Calculated properties

Calculations on a S atom occupying an O lattice site (S_O) in monoclinic HfO₂ (#14) (at the O site with 3 Hf neighbors (average distance 2.08 Å), spin moment 0 μB in the +2 charge state and 1 μB in the +1 charge state) with HISS (remark: it has rearranged away from the named sites; a lower electronic state was found; one charge is never the lowest (negative U); the carrier changes its orbital on the way; such barriers missed their lab check, and real ones can be far lower) yield a Marcus-theory energy barrier to electron capture, initial charge +2 of 0.07 eV.
Calculations on interstitial Nb in diamond cubic Si (Fd-3m) (net spin 3 μB at charge +2 and 2 μB at charge +1) with HISS (remark: such barriers missed their lab check, and real ones can be far lower) yield a Marcus-theory energy barrier to electron capture, initial charge +2 of 2.25 eV, a classical hole trapping barrier from configuration-coordinate potential energy curves, defect charge +1 before capture of 0.37 eV and a ΔEb for h⁺ capture (Marcus), initial charge state +1 of 0.35 eV.